First-principles data

According to PET-OMat-S (machine-learned potential), neutral tin on the scandium site (SnSc) in tetragonal YScSn (space group P4/nmm, tetragonal) (24-atom cell, from the pure elements) has an E_form of -0.1 eV.

At the DFT (LDA) level, a neutral selenium self-interstitial (Se_i) in rhombohedral MgCd2Zn2Se5 (space group R3m, rhombohedral) (40-atom cell, from the pure elements) (remark: doubtful: it includes the strain energy of another functional's geometry) shows an E_form of 1.4 eV.

According to mBEEF, a neutral missing tantalum atom (VTa) (next to 2 As and 4 P) in orthorhombic Ta2Nb4As3P3 (space group Imm2, orthorhombic) (48-atom cell, from the pure elements) (remark: doubtful: it includes the strain energy of another functional's geometry) has an E_form of 3.8 eV.

According to DFT-PBEsol, neutral selenium on the tin site (SeSn) in a sheet of Hf2SnSe6 (36-atom cell, from the pure elements) has an E_form of 1.3 eV.

According to DFT-PBEsol, a neutral Ni vacancy (site 2 of 4) in RhCoNi4Al6 (space group Pmm2) (24-atom cell, from the pure elements) has an E_form of 1.1 eV.

At the DFT-HSE06 level, a neutral missing antimony atom (VSb) (next to 2 B) in monoclinic InB4Sb5 (space group Cm, monoclinic) (30-atom cell, from the pure elements) (remark: doubtful: it includes the strain energy of another functional's geometry) shows an E_form of 1.1 eV.

According to DFT-HSE06, neutral gallium on the rhodium site (GaRh) (14-fold site) in tetragonal Sc2Rh5GaB2 (space group P4/mbm, tetragonal) (40-atom cell, from the pure elements) (remark: doubtful: it includes the strain energy of another functional's geometry) has an E_form of 2.7 eV.

According to DFT (LDA), neutral copper on the gallium site (CuGa) (site 3 of 3) in tetragonal Sr2IrCu3Ga4 (space group P-4m2, tetragonal) (30-atom cell, from the pure elements) (remark: doubtful: it includes the strain energy of another functional's geometry) has an E_form of 1.5 eV.

According to DFT-HSE06, a neutral missing scandium atom (VSc) (13-fold site) in monoclinic Sc8AgGa2 (space group C2/m, monoclinic) (33-atom cell, from the pure elements) (remark: doubtful: it includes the strain energy of another functional's geometry) has an E_form of 0.4 eV.

At the DFT-HSE06 level, a neutral missing gallium atom (VGa) (3-fold site) in trigonal Ga2Al4N3P3 (space group P3m1, trigonal) (48-atom cell, from the pure elements) (remark: doubtful: it includes the strain energy of another functional's geometry) shows an E_form of 4.8 eV.

According to DFT (LDA), a neutral missing gallium atom (VGa) (site 3 of 3) in trigonal InGa3Al4Se8 (space group P3m1, trigonal) (48-atom cell, from the pure elements) (remark: doubtful: it includes the strain energy of another functional's geometry) has an E_form of 1.9 eV.

According to DFT-HSE06, a neutral Ta vacancy in Ti8Ta2C5 (space group P-1) (30-atom cell, from the pure elements) (remark: doubtful: it includes the strain energy of another functional's geometry) has an E_form of 4.2 eV.